compound  system  theory  remark  net number of Ru atoms deposited per unit area per cycle at 400 °C [atoms/nm²]
thermal atomic layer deposition of Ru on Ru(10-11) using RuCp2 and HCOOH  doses: 10 Pa for 2 s then 100 Pa for 10 s, with 5 s purges  a mean-field microkinetic model on r²SCAN+rVV10//rev-vdW-DF2 (worse than guessing on published processes)  this model missed its lab check; the model has no sink for the precursor's carbon, so any that stays limits growth; self-limited growth, with solid C favoured  1.2